[RPBE//rev-vdW-DF2] formation of Ir(1,5-COD)* and cyclo[C(CH2CH2)CHCHCHCH]* from Ir(cyclo[C(CH2CH2)CHCHCHCH])(1,5-COD)* on Ir(100), cod: 1,5-cyclooctadiene (remark: this method puts whole depositions too far uphill; an adsorbate's ring lies on the surface, and has nearly left its metal): Δ_rE for separately adsorbed species = -1.59 eV
[r²SCAN+rVV10//rev-vdW-DF2] decomposition of adsorbed SiOC(CF3)(CHC(CF3)(O)) to adsorbed hexafluoroacetylacetonate and an adsorbed silicon atom on Rh(100), hfac: hexafluoroacetylacetonate (remark: not checked against measurements): Δ_rE for separately adsorbed species = -0.44 eV
[r²SCAN+rVV10//rev-vdW-DF2] loss of one H atom from adsorbed CHNH to the surface, forming HCN* and H*, on Al-terminated NiAl(100) (remark: not checked against measurements): Δ_rE for separately adsorbed species = 0.48 eV
[r²SCAN+rVV10//rev-vdW-DF2] dissociation of adsorbed Al(CH3)2Cl2 into adsorbed Al(CH3)Cl2 and CH3 on the Al-terminated Ni2Al3(10-11) surface (remark: this method puts whole depositions too far uphill): Δ_rE for separately adsorbed species = -0.74 eV
[rev-vdW-DF2] N2H4* → NH2NH* + H* step on the (10-15) facet of Ru precovered with 2.2 TMM per nm², 1.35 nm² cell, tmm: trimethylenemethane (remark: not checked against measurements; the layer rearranges into a lower form than its reference; the layer has a lower arrangement that the search missed; the search may have missed a lower arrangement of the layer): Δ_rE for separately adsorbed species = -0.54 eV
[r²SCAN+rVV10//rev-vdW-DF2] reaction C2H2* → 2 CH* on Al-terminated θ-CuAl2(001) precovered with 5.5 N per nm², 1.46 nm² cell (remark: not checked against measurements; the surface itself rearranges; the layer rearranges into a higher form than its reference, and a lower one may exist; an adsorbed state may be short-lived): Δ_rE for separately adsorbed species = -1.06 eV